Ag<sub>2</sub>HgSiS<sub>4</sub> (space group Pmn2<sub>1</sub>); r²SCAN; calculated energy band gap: 0.92 eV
Ti2Mo3S10 (space group Cm), sheet, 1 layer; rVV10; energy of cleavage: 0.48 J m⁻²
Ag2RuBr6 (space group R-3), sheet, 2 layers; HISS; magnetic moment per atom: 0.22 Bohr magnetons per atom
NbVMo2Pt8 (space group Fmmm); r²SCAN; reflectance at 589 nm: 59.61 %; n at 193 nm: 1.226; Im(ñ) at 193 nm: 2.227
AgSO<sub>4</sub> (space group I-4); DFT-LDA; c<sub>33</sub>: 30.38 GPa; c<sub>44</sub>: 20.88 GPa; Poisson's ratio from the Hill-averaged bulk and shear moduli: 0.241; v<sub>L</sub> (polycrystal): 3.759 km s⁻¹; transverse sound velocity v<sub>t</sub> of the polycrystalline aggregate: 2.195 km s⁻¹; elastic Debye temperature θ<sub>D</sub>: 309.9 K
Sb2OSSe (space group C2/m); rVV10; B<sub>0</sub>: 29 GPa
Zr<sub>2</sub>TiNi (space group P4mm); r²SCAN; a-axis lattice constant: 3.102 Å; cell parameter along the c axis: 7.514 Å; mass density: 6.639 g cm⁻³; mean nearest-neighbour distance: 2.741 Å; separation of the closest pair of atoms: 2.556 Å
ordered YGa<sub>1.5</sub>Al<sub>1.5</sub> (10-11) (space group R-3m), 10.4 Å thick film; HSE; average DOS within approximately ±0.2 eV of the Fermi level: 0.350 states/eV per atom